First-principles data

Crystal; Symmetry; Case; Theory; Remark; Formation energy ΔE_f with the Fermi level at the center of the bandgap [eV]
Cu2CdSiSe4; Pmn21; Dy on Cd's site, in the growth that favours it most; r²SCAN with HSE06 band edges; further charges may be stable; 1.31